DFT results

monoclinic Li5ScSn6 (#10) by DFT-r2SCAN -> plasma frequency 5.02 eV, Fermi-surface rms average of v_F 8.31 ×10⁵ m/s, ρλ 17.3 ×10⁻¹⁶ Ω m², ħω_p,min 4.35 eV, ω_p,max 5.68 eV, resistivity scaling figure of merit ρλ for the best axis 14.3 ×10⁻¹⁶ Ω m²
monoclinic MgAg6Al3 (#11) by DFT-r2SCAN -> plasma frequency 6.11 eV, Fermi-surface rms average of v_F 10.4 ×10⁵ m/s, ρλ 14.3 ×10⁻¹⁶ Ω m², ħω_p,min 5.23 eV, ω_p,max 6.65 eV, resistivity scaling figure of merit ρλ for the best axis 12.7 ×10⁻¹⁶ Ω m²
hexagonal Zr3Nb2Ir3 (#193) by DFT-r2SCAN -> plasma frequency 3.40 eV, Fermi-surface rms average of v_F 3.09 ×10⁵ m/s, ρλ 14.9 ×10⁻¹⁶ Ω m², ħω_p,min 2.45 eV, ω_p,max 4.76 eV, resistivity scaling figure of merit ρλ for the best axis 8.12 ×10⁻¹⁶ Ω m²
tetragonal Pd5GeSb (#123) by DFT-r2SCAN -> plasma frequency 4.25 eV, Fermi-surface rms average of v_F 5.41 ×10⁵ m/s, ρλ 15.6 ×10⁻¹⁶ Ω m², ħω_p,min 4.11 eV, ω_p,max 4.32 eV, resistivity scaling figure of merit ρλ for the best axis 14.9 ×10⁻¹⁶ Ω m²
monoclinic ZnSn2As3 (#9) by r2SCAN+rVV10 -> plasma frequency 2.78 eV, Fermi-surface rms average of v_F 4.83 ×10⁵ m/s, ρλ 32.2 ×10⁻¹⁶ Ω m², ħω_p,min 2.34 eV, ω_p,max 3.43 eV, resistivity scaling figure of merit ρλ for the best axis 22.1 ×10⁻¹⁶ Ω m²
monoclinic In7SnBi5 (#8) by r2SCAN+rVV10 -> plasma frequency 3.94 eV, Fermi-surface rms average of v_F 6.37 ×10⁵ m/s, ρλ 22.0 ×10⁻¹⁶ Ω m², ħω_p,min 3.26 eV, ω_p,max 4.62 eV, resistivity scaling figure of merit ρλ for the best axis 17.1 ×10⁻¹⁶ Ω m²
tetragonal CrMnPt14 (#123) by DFT-r2SCAN -> plasma frequency 5.38 eV, Fermi-surface rms average of v_F 3.64 ×10⁵ m/s, ρλ 6.90 ×10⁻¹⁶ Ω m², ħω_p,min 4.99 eV, ω_p,max 5.56 eV, resistivity scaling figure of merit ρλ for the best axis 6.65 ×10⁻¹⁶ Ω m²
BaPdAgSb2 (I-4m2) by r2SCAN+rVV10 -> plasma frequency 4.03 eV, Fermi-surface rms average of v_F 7.58 ×10⁵ m/s, ρλ 23.3 ×10⁻¹⁶ Ω m², ħω_p,min 3.97 eV, ω_p,max 4.07 eV, resistivity scaling figure of merit ρλ for the best axis 23.3 ×10⁻¹⁶ Ω m²